3-layer stack of BN in Ab Ca Ab stacking, sites lettered from the bottom, anions in capitals, doped by two symmetric gates, carriers at 300 K, atoms held fixed by r2SCAN+rVV10 (remark: not checked against measurements; rough if the carriers fill a light pocket) -> Fermi level minus the valence band maximum with 3×10¹³ holes per cm² 10 meV, Fermi level minus the valence band maximum with 1×10¹³ holes per cm² 48 meV, Fermi level minus the valence band maximum with 0.3×10¹³ holes per cm² 79 meV